Calculated properties

According to MPB, on r2SCAN with the gap of HSE06, ordered Sn$_{0.3}$Ge$_{0.5}$Si$_{0.2}$O$_{2}$ in P2 has a shortest wavelength with anomalous dispersion in a waveguide of 559 nm.
At the r2SCAN level, ZrNi$_{4}$Zn in F$\bar{4}$3m shows an avg. imaginary dielectric constant from band-to-band transitions (800–2500 nm) of 62.0, a spectrally averaged (700–1350 nm) volume-normalised absorption of a small nanosphere in water of 3.7 μm² per μm³ and a spectrally averaged (400–700 nm) volume-normalised absorption of a small nanosphere in water of 15.7 μm² per μm³.
At the HSE06 level, GaVO$_{4}$ in P$\bar{1}$ shows a calculated bandgap of 4.7 eV.
According to r2SCAN, Ba$_{2}$CdNbO$_{6}$ in Fm$\bar{3}$m (remark: the magnetic order is undecided) has a net magnetic moment μ of 0.1 μB/atom.
According to r2SCAN, Cs2AlTi2BO8 in I-42d has a net magnetic moment μ of 0.0 μB/atom.
According to HSE06, Cs2AgSbSe4 in P-1 has a calculated E$_{g}$^dir of 1.78 eV and a calculated E$_{g}$^SOC of 1.74 eV.
At the HSE06 level, ordered RuTe$_{1.5}$Se$_{0.5}$ in P2$_{1}$ shows an E$_{f}$ of -0.6 eV atom⁻¹.
According to r2SCAN, Ni3Si in P63/mmc has a V/N of 10 Å³ per atom.
According to r2SCAN+U, the (10$\bar{1}$) surface of ZnFeOF$_{3}$ in P2$_{1}$/m has a surface formation energy of 0.5 J m-2.
At the HSE06+D3 level, GaTeBr in Pmn21 shows a calculated E$_{g}$^dir of 2.71 eV, a calculated density of 4.98 g/cc and a ΔE vs. competing phases of 25 meV/atom. In experiments on GaTeBr (phase not stated), the density is 4.83 g/cm³.
At the r2SCAN, from the optical spectrum level, Cs8Pt in I4/m shows a Drude plasma frequency of 2.21 eV.
According to r2SCAN+rVV10, RhPS in R3 has a calculated density of 6.11 g/cc, a ΔE vs. competing phases of -216 meV/atom and an atomization energy per atom of 5.03 eV atom⁻¹. Experiment gives RhPS (pyrite type) a density of 6.14 g/cm³ (298 K, X-ray density).
At the r2SCAN+rVV10 level, KHf$_{2}$SbS$_{6}$ in P$\bar{3}$1m shows a calculated density of 4.30 g/cc, a ΔE vs. competing phases of 6 meV/atom and an atomization energy per atom of 4.98 eV atom⁻¹.
At the r2SCAN+rVV10 level, Sb$_{2}$TeS$_{2}$ in Pm shows a calculated E$_{g}$^dir of 0.73 eV.
According to HSE06, CuAg$_{2}$Ge$_{2}$Si$_{3}$P$_{6}$ in I$\bar{4}$2m has a calculated E$_{g}$^dir of 0.89 eV.
According to r2SCAN+rVV10, GeOsSe in Pmn2$_{1}$ has a V/N of 17 Å³ per atom.